{"compound": "splitting of a free TeCl(NH2) molecule into neutral Te(NH2) and Cl fragments", "method": "ωB97M-V//ωB97X-D3(BJ)", "remark": "not checked against measurements", "bond dissociation energy at 0 K [eV]": 2.75}
{"compound": "splitting of a free C2H5Br molecule into neutral C2H5 and Br fragments", "system": "parent molecule: bromoethane", "method": "r2SCAN-D4//ωB97X-D3(BJ)", "remark": "not checked against measurements", "bond dissociation energy at 0 K [eV]": 2.82}
{"compound": "dissociation of gaseous BH3(PH3) into BH3 and PH3", "method": "r2SCAN-D4//ωB97X-D3(BJ)", "remark": "not checked against measurements", "bond dissociation energy at 0 K [eV]": 1.13}
{"compound": "the gas-phase dissociation CS → C + S", "method": "PBE0-D3(BJ)//ωB97X-D3(BJ)", "remark": "not checked against measurements", "bond dissociation energy at 0 K [eV]": 7.21}